Computed values

rev-vdW-DF2 gives atomic Rh adsorbed on Al/Rh-terminated RhAl(110) precovered with 3.0 Cl per nm² (1.01 nm² cell) a shortest bond from adsorbate Rh to surface Al of 2.32 Å and a shortest bond from adsorbate Rh to surface Rh of 2.72 Å.